DFT results

With DFT (r2SCAN), we obtain for V_O defect in amorphous In-Zn oxide, In/Zn = 5/1 (realization no. 7 of the 174-atom cell, electron chemical potential at the CBM, atomic reference ½O2) (remark: a learned potential made the glass; not checked against measurements) a formation energy at the most stable site (charge 0) of 2.82 eV.
Calculations on surface-bound NH3 on aluminum-terminated Al3Ta(110) with detailed balance with unit sticking on rev-vdW-DF2 (remark: this method missed its lab check on binding energies) yield a log10 of the desorption rate constant in s⁻¹ (200 °C) of 6.7, a log10 of the desorption rate constant in s⁻¹ (300 °C) of 8.0 and a log10 of the desorption rate constant in s⁻¹ (400 °C) of 9.0.
Calculations on H transfer from adsorbed CH3OH to adsorbed acac, giving Hacac* + CH3O*, on Co(0001) (Hacac: acetylacetone (enol), acac: acetylacetonate) with harmonic transition-state theory on rev-vdW-DF2 (remark: this method missed its lab check on barriers) yield a log10 of the forward rate constant in s⁻¹ (200 °C, per site at unit coverages) of 8.9, a log10 of the forward rate constant in s⁻¹ (300 °C, per site at unit coverages) of 9.4, a log10 of the forward rate constant in s⁻¹ (400 °C, per site at unit coverages) of 9.7 and a log10 of the backward rate constant in s⁻¹ (300 °C, per site at unit coverages) of 9.2.
With harmonic transition-state theory on rev-vdW-DF2, we obtain for the splitting of surface-bound CHCCH into surface-bound CHCC and one hydrogen adatom on the molybdenum/silicon-terminated (110) face of tetragonal MoSi2 (remark: this method missed its lab check on barriers; a much lower path may exist) a log10 of the forward rate constant in s⁻¹ (200 °C) of -1.5, a log10 of the forward rate constant in s⁻¹ (300 °C) of 1.3, a log10 of the forward rate constant in s⁻¹ (400 °C) of 3.3 and a log10 of the backward rate constant in s⁻¹ (300 °C, per site at unit coverages) of 6.7.
With rev-vdW-DF2, we obtain for Ru(Me-amd) adsorbed on Ru(0001) (Me-amd: N,N'-dimethylacetamidinate) (remark: this method missed its lab check) a formation energy (against Ru(s), CH4(g), NH3(g) and H2(g)) of 4.09 eV.
Calculations on CHCHCCHC_ad → CHCCCHC_ad + H_ad on TiSi2(021) (C49 phase, Si termination, axes b > c > a) with harmonic transition-state theory on optB88-vdW//rev-vdW-DF2 (remark: the same calculation in rev-vdW-DF2 missed its lab check on barriers; the saddle has no imaginary mode on a rigid slab) yield a log10 of the forward rate constant in s⁻¹ (200 °C) of -5.1, a log10 of the forward rate constant in s⁻¹ (300 °C) of -1.8 and a log10 of the forward rate constant in s⁻¹ (400 °C) of 0.6.
Calculations on gaseous Ru(C6H6) (name: (benzene)ruthenium) with ωB97M-V//ωB97X-D3(BJ) yield a Ru 4d share of the orbital emptied by vertical ionization of 71 %, a C 2p share of the orbital emptied by vertical ionization of 26 % and a root-mean-square radius of the orbital emptied by vertical ionization of 1.6 Å.
Calculations on a Zn atom (neighbours O at 1.89, 1.91 and 2.20 Å; H at 1.65 Å; nearest metal Ga at 2.96 Å; 1.65 Å from the defect) at an O vacancy holding one H (charge +1; as H on metal; the missing O was bonded to 1 In, 1 Ga and 2 Zn; nearest metals Zn at 1.7 Å, Zn at 1.9 Å, Ga at 2.2 Å, In at 2.5 Å and Zn at 3.1 Å) in low-density amorphous InGaZnO4 (4.75 g/cm³) with DFT (r2SCAN) (remark: not checked against measurements; a learned potential made the glass; without the cell's charged background, about 0.2 eV higher per unit of positive charge; with the core hole its sign may differ) yield an initial-state Zn 1s binding-energy shift (relative to its element's mean in the defect-free film) of 0.78 eV and an initial-state Zn 1s binding-energy shift (relative to the same atom without the defect) of 0.51 eV.
With PBE0-D3(BJ)//ωB97X-D3(BJ), we obtain for gaseous Sn(OH)(dmamp) (name: (1-dimethylamino-2-methyl-2-propoxo)(hydroxo)tin) (remark: not checked against measurements) a vertical ionization energy of 8.04 eV, an adiabatic ionization energy of 7.61 eV, an adiabatic electron affinity (the anion is rearranged) of 0.09 eV and an anion vertical detachment energy (the anion is rearranged) of 1.10 eV.
Calculations on gaseous MoPhCl4 (name: tetrachloro(phenyl)molybdenum) with ωB97M-V//ωB97X-D3(BJ) (remark: not checked against measurements) yield an adiabatic ionization energy (the cation is rearranged) of 7.58 eV.
Calculations on the reaction ZrCpCl* → ZrCl* + (Cp)* on Si-terminated ZrSi2(021) (axes c < a < b) with harmonic transition-state theory on rev-vdW-DF2 (remark: this method missed its lab check on barriers; DFT didn't follow the whole path) yield a log10 of the forward rate constant in s⁻¹ (200 °C) of -4.3, a log10 of the forward rate constant in s⁻¹ (300 °C) of -1.1, a log10 of the forward rate constant in s⁻¹ (400 °C) of 1.1 and a log10 of the backward rate constant in s⁻¹ (300 °C, per site at unit coverages) of 7.4.
Calculations on B2 ScPd (monocrystalline with (111) top facet, current flow in the plane of that facet and normal to [10-1], zero surface specularity) with r2SCAN + a Boltzmann size-effect model (remark: not checked against measurements; its bulk resistivity comes from a calculation that missed its lab check) yield a thin-film resistivity at 295 K (5 nm thick) of 19.9 μΩ cm, a thin-film resistivity at 295 K (10 nm thick) of 14.9 μΩ cm and a thin-film resistivity at 295 K (20 nm thick) of 12.4 μΩ cm.